First-principles data

Ag2Cu2TiS4 in I-42m by full matrix elements in PBEsol, on HSE06's bands (remark: not converged) → μp (full-matrix-element calculation) 51 cm²/Vs